Simulation summary

PBEsol run on W3MoO12 (P4), +2% biaxial strain in the (001) plane, other dimensions held finished: mean distance to the nearest neighbour = 1.831 Å, shortest distance from Mo to its first shell of neighbours = 1.736 Å, longest distance from Mo to its first shell of neighbours = 1.901 Å
r2SCAN run on ordered Hf₀.₂₅Zr₀.₇₅O₂ (P-42m) finished: volume = 11.2 Å³/atom
PBE run on BaNiOSe (Cmcm), +1% uniaxial strain along [100] finished: volume = 20.6 Å³/atom
PBE run on cubic perovskite GeTiO₃ finished: lowest optical phonon at the zone centre (negative if imaginary) = -236.1 cm⁻¹
LDA run on Ag2ZnSiS4 (P-3m1) (remark: doubtful: it includes the strain energy of another functional's geometry) finished: formation energy = -0.30 eV/atom
PET-MAD-S 1.6 (machine-learned potential) run on Ta₃WMo₄N₄ (P4mm) (remark: without LO-TO splitting) finished: highest zone-center phonon frequency = 636 cm-1
PBEsol run on SnWO₅ (Pm) finished: formation energy = -1.85 eV/atom
vdW-DF-C09 run on AgBiCl₄ (C2/m) (remark: without LO-TO splitting) finished: highest zone-center phonon frequency = 240 cm-1
PBEsol run on ScGaN2 (R-3m) finished: lowest optical phonon at the zone centre (negative if imaginary) = 134.7 cm⁻¹, mean electronic relative permittivity = 8.990
PBE0@PBE run on tetragonal SrZrO₃ (I4/mcm), uniaxial strain ∥ [110]: -3%, transverse dimensions constant finished: calculated smallest direct gap = 6.258 eV
PBE run on Pb2FeTaO6 (P4/mmm), +2% biaxial strain in the (100) plane finished: volume = 13.5 Å³/atom
PBE run on LiAlI4, sheet finished: ionization energy = 5.98 eV
MACE-MPA-0 (machine-learned potential) run on Fe₆PtCo (P4/mmm), +1.5% equibiaxial strain in (110) finished: volume = 12.6 Å³/atom
PBE+D3(BJ) run on B₂NP (P-6m2) finished: lowest optical phonon at the zone centre (negative if imaginary) = -233.1 cm⁻¹
PBE run on Pb₂SiN₂Cl₂ (C2/m), at a pressure of 2 GPa finished: volume = 20.7 Å³/atom
PBE+D3(BJ) run on AlBNSb (P-6m2) finished: calculated band gap = 0.00 eV
PET-OMat-S (machine-learned potential) run on AlB2-type ZrB₂, ε_[11-20] = +1.2%, uniaxial finished: lowest optical phonon at the zone centre (negative if imaginary) = 441.2 cm⁻¹
rSCAN run on AgNaF2 (R-3m) finished: mean electron effective mass = 0.57 m_e
PBEsol run on MgSc2Se4, sheet finished: electron affinity = 4.18 eV
PBE+D3(BJ) run on NbMo₂ReS₈ (P-6m2), +1.6% equibiaxial strain in (0001), other strain components zero (remark: doubtful) finished: largest spin moment on one atom = 0.403 μB
GFN1-xTB (tight binding) run on Ga₄Al₂P₅Sb (Pm) finished: volume = 22.8 Å³/atom
SevenNet-0 (machine-learned potential) run on BaPbNb2O6 (P4/mmm) (remark: without LO-TO splitting) finished: highest zone-center phonon frequency = 611 cm-1
r²SCAN+SOC run on K₂TaNbO₆ (P4/mmm), ε_[100] = +4.5%, uniaxial (remark: without LO-TO splitting) finished: highest zone-center phonon frequency = 844 cm-1
PBEsol run on Bi2Sb2SeTe5, sheet, +1.5% uniaxial strain along a shortest lattice vector finished: lattice constant a = 4.305 Å, lattice constant b = 7.327 Å, mean distance to the nearest neighbour = 3.004 Å, height between the outermost atoms = 7.417 Å, shortest distance from Se to its first shell of neighbours = 3.040 Å, longest distance from Se to its first shell of neighbours = 3.095 Å